Simulation summary

Within PBE, KScHf2O6 [Pmm2] (remark: doubtful) is found to have a volume of 14.5 Å³ per atom.
Within r²SCAN+D3(BJ), a sheet of paraguanajuatite (bismuth selenide) (2 monolayers) is found to have an ionization potential of 5.87 eV.
palladium monosilicide (PdSi) [P2₁3, no. 198] was studied in PBEsol, where its lattice constant a equals 4.824 Å, its density equals 7.958 g/cm³, its mean distance to the nearest neighbour equals 2.556 Å and its shortest distance between two atoms equals 2.556 Å. When PdSi (Pnma) is measured, the density is 7.69 g/cm³.
Within PBEsol+D3(BJ), a (0001) film of silica (SiO₂) (about 7 Å thick, with selenium in place of the outermost oxygen) is found to have an ionization potential of 6.43 eV.
Within r2SCAN, WGeSi(010) [Cm, no. 8] (4.6 Å slab) (remark: doubtful: it includes the strain energy of another functional's geometry) is found to have a surface energy of 1.98 J/m².
Li₂TaNbO₆ [R3, no. 146] was studied in vdW-DF2, where its elastic Debye temperature equals 376.4 K.
Te₇Se₅ [P1, no. 1] was studied in PBE+D3(BJ) (remark: doubtful), where its shear modulus (Hill average) equals 20.12 GPa, its Young's modulus (Hill average) equals 50.30 GPa, its Poisson's ratio (Hill average) equals 0.250, its longitudinal speed of sound in a polycrystal equals 3.125 km/s, its transverse speed of sound in a polycrystal equals 1.804 km/s and its elastic Debye temperature equals 194.5 K.
Within RPBE, C substituting for N in zinc-blende GaN [F-43m] (1 in 16) is found to have a substitution energy of 2.94 eV.